Formula, Space group, Case, Theory, Remark, Result
HfS2, #227, (111)-plane biaxial strain: +2%, PET-MAD-S 1.6+D3(BJ) (machine-learned potential), -, strain energy Es 6.271 meV per atom; average in-plane stress (tensile positive) 2.140 GPa
BiGe2SbS5, -, "nanosheet, both in-plane lattice constants changed by +2.25%", r²SCAN, -, strain energy Es 8.204 meV per atom; mean in-plane stress (σxx + σyy)/2 (negative in compression) 3.812 N/m
InAlO3, #160, "(10-10)-plane biaxial strain: -2.25%, cell clamped out of plane", GGA-PBE, -, strain energy Es 16.31 meV per atom; average in-plane stress (tensile positive) -10.39 GPa
Ge2C3, #160, (0001)-plane biaxial strain: -3%, LDA, -, strain energy Es 27.84 meV per atom; average in-plane stress (tensile positive) -14.64 GPa
Sn2GeSiO8, #10, (001)-plane biaxial strain: -3%, rigid-ion Morse (force field), -, strain energy Es 24.71 meV per atom; average in-plane stress (tensile positive) -13.05 GPa
InGa3Al2N6, #8, "(001)-plane biaxial strain: +2%, cell clamped out of plane", GGA-PBE, -, strain energy Es 11.35 meV per atom; average in-plane stress (tensile positive) 7.248 GPa
GeSi3, #115, (100)-plane biaxial strain: +2%, PET-MAD-S 1.6 (machine-learned potential), -, strain energy Es 8.970 meV per atom; average in-plane stress (tensile positive) 3.409 GPa
Sn2SSe3, #156, (0001)-plane biaxial strain: +2%, LDA, -, strain energy Es 5.425 meV per atom; average in-plane stress (tensile positive) 1.698 GPa
CsBrF, I4/mmm, +1.5% biaxial strain in the (001) plane, PET-OMAD-S (machine-learned potential), -, strain energy Es 1.356 meV per atom; average in-plane stress (tensile positive) 0.446 GPa
KBiTe2, #166, (0001)-plane biaxial strain: -0.8%, GGA-PBE, -, strain energy Es 0.725 meV per atom; average in-plane stress (tensile positive) -0.385 GPa
CsAuBr2Cl, #8, "(100)-plane biaxial strain: +2%, cell clamped out of plane", PET-OMat-S+D3(BJ) (machine-learned potential), -, strain energy Es 2.717 meV per atom; average in-plane stress (tensile positive) 0.619 GPa
TaMoCo6, #123, (001)-plane biaxial strain: +3%, EAM (force field), -, strain energy Es 3.427 meV per atom; average in-plane stress (tensile positive) 1.182 GPa
MnAu, #12, (100)-plane biaxial strain: -0.5%, GGA-PBEsol, doubtful: a label or description may not fit the structure that was computed, strain energy Es 1.013 meV per atom; average in-plane stress (tensile positive) -1.673 GPa
rock-salt YN, Fm-3m, +0.8% biaxial strain in the (001) plane, PET-OMat-S (machine-learned potential), -, strain energy Es 1.950 meV per atom; average in-plane stress (tensile positive) 2.606 GPa
MgZn3O4, #115, +4.5% axial strain in the [110] direction, MACE-MPA-0 (machine-learned potential), -, strain energy Es 5.273 meV per atom; tension-positive uniaxial stress 3.201 GPa
Al5P4As, #44, "uniaxial ε_[100] = -3%, ε⊥ = 0", GFN1-xTB (tight binding), -, strain energy Es 8.060 meV per atom; tension-positive uniaxial stress -4.144 GPa